We ran r2SCAN meta-GGA on NiSi₂ (fluorite, C1), Σ11 (113)[11̄0] symmetric tilt GB, Ti on Ni site (optimal segregation site, A = 0.72 nm² per solute atom) and found that its shortest Ti-Si distance from the solute is 2.43 Å, its shortest Ti-Ni distance from the solute is 3.08 Å, its Bader charge of the Ti solute is 1.22 e and its Voronoi volume of the Ti solute is 15.4 Å³.